Calculated properties

| Compound | Case | Functional | Remark | Result |
|---|---|---|---|---|
| the gas-phase reaction Al(Me-amd)I2 → AlI2 + Me-amd | Me-amd: N,N'-dimethylacetamidinate | a collision-limit estimate on r²SCAN-D4//PBE0-D3(BJ) with Lindemann falloff | not checked against measurements | upper-limit log10 k (k in s⁻¹) at 300 °C with 100 Pa of N2 as bath gas -22.8 |
| Pt(111) with 0.9 F/nm² on the terrace | etch step *PtF3 + *F → PtF4(g) (the Pt is an adatom, and takes F from the terrace), 1.07 nm² supercell | transition-state theory on rev-vdW-DF2//r²SCAN+rVV10 | not checked against measurements; its electronic state is in doubt; the products lie above the transition state | lg(k/s⁻¹) for passage over the barrier at 25 °C 2.0; lg(k/s⁻¹) for passage over the barrier at 250 °C 6.5; lg(k/s⁻¹) for passage over the barrier at 600 °C 8.9 |
| gas-phase ion-pair formation e⁻ + AsH2(NEt2) → AsH(NEt2)⁺ + H⁻ + e⁻ | - | B2GP-PLYP-D3(BJ)//ωB97X-D3(BJ) | not checked against measurements | thermochemical onset at 0 K 8.69 eV |
| AbbA BccB stacking configuration of a parallel InSe bilayer | 4 GPa pressure applied perpendicular to the layers, first letter is the lowest site, anion sites in capitals | HSE06 on r²SCAN+rVV10 geometries | not checked against measurements | calculated E_g 1.65 eV |